Computed values

ZrNb3O8 (Cm) | SevenNet-l3i5 (machine-learned potential) | formation energy: -2.59 eV per atom
ordered In0.75Ga0.25Sb0.25As0.75 (Pmm2) | r2SCAN | formation energy: -0.34 eV per atom
ordered Sn0.4Si0.6 (R3m), at the lattice parameters of Ge2Si3 | PBE | mean distance to the nearest neighbour: 2.388 Å | mean distance from the Sn site to its 4 nearest neighbours: 2.441 Å
lead(II) titanate (Pm-3m), at the lattice parameters of PbHfO3 | PW91 | calculated smallest direct gap: 1.735 eV